Computed values

With DFT (PBEsol), we obtain for neutral antisite Ni on the Sn sublattice (Ni_{Sn}) in Hf2 Ni9 Sn1 (space group P4/mmm) (48-atom simulation cell) a density of states within about 0.4 eV of the Fermi energy of 0.719 states/eV per atom, a near-EF spin polarization of -8.28 %, a total magnetic moment per cell of 1.314 μ_B and a largest local spin magnetic moment μ_spin of 0.619 μ_B.
With HISS, we obtain for the (11-20) facet of hexagonal perovskite rubidium cobalt trichloride (10.4 Å slab) a largest local spin magnetic moment μ_spin of 2.747 μ_B.
Calculations on an atomically thin sheet of Ta1 Te3 (space group P21/m) (1L) with HSE06+D3(BJ) yield a calculated band gap Eg of 0.0 eV.
With PET-MAD-S 1.6 (machine-learned potential), we obtain for Sn substituting for Bi (Sn_{Bi}) in Bi1 Fr3 (space group Fm-3m) (sublattice concentration 1/8) a substitution energy E_sub of 1.0 eV.
With DFT (PBEsol), we obtain for the (110) facet of Cd3 Hg1 Se4 (space group Pmn21) (11.3 Å slab) a surface energy σ of 0.3 J m-2.
With HSE06 hybrid DFT, we obtain for Al substituting for Hg (Al_{Hg}) (site 1 of 2) in B1 Cu1 Hg2 S4 (space group I-4) (sublattice concentration 1/8) (remark: doubtful: it includes the strain energy of another functional's geometry) a substitution energy E_sub of -1.1 eV.
Calculations on the (001) surface of BaPdSi (space group P213) (13.3 Å film) with r2SCAN meta-GGA yield a density of states within about 0.2 eV of the Fermi energy of 0.477 states/eV per atom.
With DFT (PBEsol), we obtain for Co8 Si1 (space group I4/mmm) a C13 of 195.1 GPa, a C33 of 332.8 GPa, a C44 of 158.4 GPa, a largest local spin magnetic moment μ_spin of 1.427 μ_B, a Poisson's ratio νH in the Hill approximation of 0.300 and a polycrystalline longitudinal sound velocity of 6.607 km s⁻¹.
Calculations on Nb1 Ni1 O4 (space group I41md) with r2SCAN+rVV10 yield a largest local spin magnetic moment μ_spin of 0.962 μ_B.
With rVV10, we obtain for a neutral Ge monovacancy (V_{Ge}) in Ge1 I1 La1 (space group P-3m1) (24-atom simulation cell) (remark: doubtful) a density of states within about 0.4 eV of the Fermi energy of 0.388 states/eV per atom.
Calculations on the (010) surface of Ba2GeO2Te2 (space group P21/m) (9.6 Å film) with DFT (PBEsol) yield a mean NN distance of 2.222 Å, a distance between the top and bottom atomic planes of the slab of 8.036 Å and a closest atom–atom distance of 1.793 Å.
With rev-vdW-DF2, we obtain for an atomically thin sheet of Hf3 S6 Se2 Ti1 (space group Cm) (1L) a calculated direct band gap of 0.462 eV.
Calculations on Mo1 N4 Ti3 (space group C2/m) with r2SCAN meta-GGA yield a density of states within about 0.4 eV of the Fermi energy of 0.478 states/eV per atom.
With r2SCAN+D3(BJ), we obtain for the (100) facet of Sn1 Ti3 (space group I4/mmm) (6.0 Å slab) a vacuum work function of 4.1 eV.
With rMS-RPBEl, we obtain for Ni substituting for Al (Ni_{Al}) in C4A3 (Ca4Al6O13) (space group I-43m) (sublattice concentration 1/12) (remark: doubtful: it includes the strain energy of another functional's geometry) a substitution energy E_sub of 6.5 eV.
With HISS, we obtain for the (100) facet of Cd3 Mg2 Te5 (space group Imm2) (6.9 Å slab) an ionisation energy of 6.2 eV.